First-principles data

When CHCHCCCH2CHC* + O* → CCHCH2CCCHC* + OH* on Ir(111) is calculated with rev-vdW-DF2 (remark: not checked against measurements), the reaction energy with each species adsorbed separately is 0.53 eV.
We ran rev-vdW-DF2 on r2SCAN+rVV10 geometries on the reaction Si-C + NH3 → Si-NH2 + H-C of one molecule with one Si-C bond in amorphous SiCN:H dielectric whose H atomic fraction is 39% (represented by Si36N22C28H54) (lowest obtained in a survey of bonds of the same type) (remark: the same calculation in r2SCAN+rVV10 missed its lab check on reaction energies; the glass is a bond-switching model) and found that its overall reaction energy from the free gas molecule and guest-free glass to the product (negative if downhill) is -1.44 eV.
When the elementary step CH2N* → HCN* + H* on the Si-terminated (210) surface of HfSi (cell with b < c < a) is calculated with optB88-vdW//rev-vdW-DF2 (remark: not checked against measurements), the reaction energy with each species adsorbed separately is 0.73 eV.
We ran r2SCAN+rVV10 on the reaction O-Hf(C5H5)(NMe2)2* + O → O-Hf(C5H5)(NMe2)(NMeCH2)* + OH (hydrogen abstraction by a radical; following O-H* + HfCp(NMe2)3 → O-Hf(C5H5)(NMe2)2* + HNMe2; the grafted Hf is bonded to two O of the surface) on hydroxylated (-111) surface of monoclinic HfO2, bearing 2.3 terminal and 2.3 bridging OH groups per square nanometre (1.31 nm² supercell) (remark: not checked against measurements) and found that its reaction energy ΔE, separated reactants → separated products is -0.95 eV.
When surface decomposition of OSiO* to SiO* + O* on the Al termination of θ-CuAl2(001) is calculated with RPBE//rev-vdW-DF2 (remark: not checked against measurements; the surface itself rearranges), the reaction energy with each species adsorbed separately is -0.25 eV.
When the reaction Ru(EtCp)2 → C14H17Ru* + H* (by C-H scission; Ru(EtCp)2 = bis(ethylcyclopentadienyl)ruthenium) at a full inhibitor layer of 1,2,4-triazole (bound by triazole → C2H3N3*; 3.8 per nm²) on bare Ru(0001) (1.57 nm² cell) is calculated with rev-vdW-DF2//r2SCAN+rVV10 (remark: not checked against measurements; the inhibitors move aside, over an unknown barrier), the ΔE_rxn (separated reactants → adsorbed products) is -0.05 eV.
We ran rev-vdW-DF2//r2SCAN+rVV10 on the reaction O-H* + Ru(EtCp)(dmpd) → O-Ru(EtCp)* + Hdmpd (Ru(EtCp)(dmpd) = (2,4-dimethylpentadienyl)(ethylcyclopentadienyl)ruthenium) at a full inhibitor layer of acetic acid (bound by AcOH + OH* → C2H3O2* + H2O; 3.4 per nm²) on a-SiO2 with an OH site density of 4.1 sites/nm² (surface cell area 1.45 nm²) (remark: not checked against measurements; one patch of a glass that a learned potential made; the slab has a lower form) and found that its ΔE_rxn (separated reactants → adsorbed products) is 0.88 eV and its overall reaction energy, separated reactants to separated products is 1.56 eV.
We ran optB88-vdW//rev-vdW-DF2 on the reaction Al(CH3CH(CH2)CH3)(Me-amd)* → Al(Me-amd)* + CH3CH(CH2)CH3* on Al/Rh-terminated RhAl(110) (Me-amd: N,N'-dimethylacetamidinate) (remark: this method puts whole depositions too far uphill) and found that its reaction energy with each species adsorbed separately is 0.27 eV.
We ran r2SCAN+rVV10//rev-vdW-DF2 on the reaction Co(Me-amd)* → Co(CH3NC(CH3)NCH2)* + H* on Al/Co-terminated CoAl(110) (Me-amd: N,N'-dimethylacetamidinate) (remark: this method puts whole depositions too far uphill; the energy of spin polarization is rev-vdW-DF2's; the program warned about an electronic state; the slab's lower magnetic state isn't used) and found that its reaction energy with each species adsorbed separately is -0.90 eV.
When the reaction WOF4* → WOF3* + F* on W(110) is calculated with rev-vdW-DF2 (remark: this method puts whole depositions too far uphill), the reaction energy with each species adsorbed separately is -0.76 eV.
We ran ωB97M-V//r2SCAN+rVV10 on the reaction Ge2H5* → GeH* + GeH4(g) (elimination from an adsorbed fragment; the group's GeH3 leaves with one of its own H atoms) at two bonded surface atoms (Si-Ge2H5 and Si-H) on H-terminated Si(110) except at the reaction site (1.25 nm² supercell) (remark: not checked against measurements) and found that its reaction energy to the separated products is 1.77 eV, its ΔEr to the adsorbed product state, prior to desorption is 1.36 eV and its energy of desorption of the gaseous product is 0.41 eV.
We ran RPBE//r2SCAN+rVV10 on the reaction C4H10O3P* → C4H9* + HO3P* at a full inhibitor layer of butylphosphonic acid (bound by BuPO3H2 → PC4H10O3* + H*; 3.8 per nm²) on bare C54-TiSi2(001) slab (surface cell area 1.57 nm²) (remark: r2SCAN+rVV10 missed its lab check on layers' densities and losses; the products may lie far above their lowest places; the slab has a lower form) and found that its reaction energy with products adsorbed is 2.48 eV.
We ran optB88-vdW//rev-vdW-DF2 on the reaction Ru(acac)3* → Ru(acac)2* + acac* on Al-terminated RuAl(100) (acac: acetylacetonate) (remark: this method puts whole depositions too far uphill) and found that its reaction energy with each species adsorbed separately is -4.34 eV.
When the reaction O-H* + Mo(MeCp)(CO)2(NO) → O-Mo(CO)2(NO)* + MeCpH (Mo(MeCp)(CO)2(NO) = dicarbonyl(methylcyclopentadienyl)(nitrosyl)molybdenum) at a full inhibitor layer of (dimethylamino)trimethylsilane (bound by SiMe3(NMe2) + H* → SiC3H9* + C2H7N; 2.7 per nm²), less one molecule per cell, on a-Al2O3 with an OH site density of 7.2 sites/nm² (surface cell area 1.11 nm²) is calculated with optB88-vdW//r2SCAN+rVV10 (remark: not checked against measurements; one patch of a glass that a learned potential made; the slab has a lower form), the ΔE_rxn (separated reactants → adsorbed products) is 0.01 eV and the overall reaction energy, separated reactants to separated products is 0.71 eV.
We ran rev-vdW-DF2 on Mo(CH2CHCHCH)(ads) → Mo(ads) + CH2CHCHCH(ads) on Mo(110) (remark: this method puts whole depositions too far uphill) and found that its reaction energy with each species adsorbed separately is -0.06 eV.
We ran rev-vdW-DF2 on CH2OH* → HCHO* + H* on the Si-terminated NiSi2(111) surface (remark: not checked against measurements) and found that its reaction energy with each species adsorbed separately is -0.23 eV.